First-principles data

hexagonal La2O3 in P-3m1, vacancy of O next to interstitial H, charge -3, spin 1, on the O site with 4 La at a mean 2.39 Å, about C3v symmetry, nucleus: La with 7 O at 2.37 to 2.79 Å, 3.87 Å from the atom with the most spin, mean of 3 alike
functional: r²SCAN on HSE06 geometries
remark: hardly checked against measurements for such a metal; not fully relaxed; the orbital term is left out, and may be large; the isotropic part lacks core polarization
isotropic hyperfine constant a<sub>iso</sub> of ¹³⁹La: 0.15 MHz
¹³⁹La dipolar hyperfine term A<sub>dip</sub> (A∥ = A<sub>iso</sub> + 2A_dip): 1.53 MHz